First-principles data

Formula; Space group; Theory; Mean density of states in a window of roughly ±0.4 eV centred on E_F [states/eV per atom]
monoclinic Pd7Sn8; P2/m; DFT (r2SCAN); 0.351